Y3Ag2Zn (space group P4/mmm) | r2SCAN | E_f -0.35 eV/atom
Sc4Ir2ZnGa (space group R-3m) | r2SCAN | E_f -0.83 eV/atom
RbKSnSe2S (space group P-1) | r²SCAN+rVV10 | E_f -1.07 eV/atom
BaIrZn2Ga (space group P4/mmm) | r2SCAN | E_f -0.52 eV/atom
Li4NBr (space group R-3m) | r2SCAN | E_f -0.89 eV/atom
TlCo2SbCl8 (space group C2/m) | r²SCAN+U+rVV10 | E_f -0.97 eV/atom
Pd2Zn (space group P-3m1) | r2SCAN | E_f -0.45 eV/atom
Y4MnOSe6 (space group P6_3mc) | r2SCAN | E_f -2.18 eV/atom
K8(BO2)(BO3)2 (space group C2/m) | r2SCAN | E_f -1.99 eV/atom
ScNiPtGa (space group P-3m1) | r2SCAN | E_f -0.84 eV/atom
TiTaS4 (space group C2/m) | r²SCAN+rVV10 | E_f -1.37 eV/atom
cubic KCaCl3 | r²SCAN+rVV10 | E_f -2.57 eV/atom; vs experimental value: KCaCl3 (orthorhombic, Pnma): formation enthalpy = -1244.3 kJ/mol (298 K)
YMnRh2 (space group Fm-3m) | r2SCAN | E_f -0.62 eV/atom
LaRh(BO3)2 (space group R-3) | r2SCAN | E_f -2.51 eV/atom
Nb2VFe (space group P4/mmm) | r2SCAN | E_f 0.02 eV/atom
Zr6Ga2C (space group P2_1/c) | r2SCAN | E_f -0.51 eV/atom
MnAu4Zn7 (space group P-1) | r2SCAN | E_f -0.17 eV/atom
AgIr2O6 (space group P-31m) | r2SCAN | E_f -0.63 eV/atom
Fr2RbZnF6 (space group Fm-3m) | r2SCAN | E_f -2.60 eV/atom
ScPt2Sn (space group P63/mmc) | r2SCAN | E_f -1.01 eV/atom
MnCuZnGa (space group Pmmm) | r2SCAN | E_f -0.15 eV/atom
BSF (space group Amm2) | r²SCAN+rVV10 | E_f -1.55 eV/atom
RaY2Si2S8 (space group Cc) | r2SCAN | E_f -1.68 eV/atom
Mg6Pt2In (space group Immm) | r2SCAN | E_f -0.51 eV/atom